First-principles data

1. MgMn2Cl6 (space group C2/m), neutral Mg vacancy, 36-atom cell: HSE (remark: not the ground state) calculated maximum gap around the Fermi energy 2.199 eV, calculated E_LUMO − E_HOMO 1.205 eV, net magnetic moment of the simulation cell (spin only) 38 μB, maximum site-projected spin moment 4.606 μB